Simulation summary

compound & system & functional & remark & result \\
\hline
B-doped rutile TiO2 with 1 B replacing Ti and 1 interstitial H per 16 formula units & energetically preferred among sampled configurations, mechanically free, P1 structure & r²SCAN+rVV10 & not checked against measurements; the rutile cell can't hold a distortion that may lower it & effective coordination number of B 3; largest displacement of B from its ideal site 1.17 Å; largest displacement of O from its ideal site 0.31 Å; mean bond length of H 0.981 Å; shortest bond of H 0.981 Å; effective coordination number of H 1 \\
B1 MgO in which 1 Mg atoms are replaced by B and 1 O atoms by N, in 16 formula units & most stable of the configurations tested, unstressed, monoclinic Cm & r²SCAN+rVV10 & not checked against measurements & effective coordination number of B 3; largest displacement of B from its ideal site 1.01 Å; largest displacement of O from its ideal site 0.30 Å; largest displacement of N from its ideal site 0.22 Å \\